Meep, on r2SCAN with the gap of HSE06 gives CS$_2$ [No. 122] an efficiency of a flat lens's zone at 532 nm of 74 %.

Meep, on r2SCAN with the gap of HSE06 predicts that Li$_3$Ba$_2$AgTe$_4$ [No. 26] has an efficiency of a flat lens's zone at 532 nm of 73 %.

Meep, on r2SCAN+rVV10 with the gap of HSE06 predicts that ZnB2Se4 [I-42m, #121] has an efficiency of a flat lens's zone at 532 nm of 38 %.

Meep, on r2SCAN with the gap of HSE06 predicts that Ti$_2$NbO$_5$N [No. 14] has an efficiency of a flat lens's zone at 532 nm of 75 %.